First-principles data

Ti2Pd2In, (100) film, about 11 Å thick (on the ordered crystal's own axes), with Pt for the outermost Pd by HSE06 hybrid DFT -> calculated VBM–CBM gap 0.00 eV